compound; symmetry; method; zero-point shift of the gap, with r2SCAN's phonons [meV]; shift of the gap at 300 K from the static crystal's, with r2SCAN's phonons [meV]; change of the gap with temperature near 300 K, with r2SCAN's phonons [meV/K]
BiKMg; P4/nmm; r²SCAN's harmonic phonons, and in part a learned potential's expansion of a structure that it relaxed and DFT didn't; -70; -190; -0.505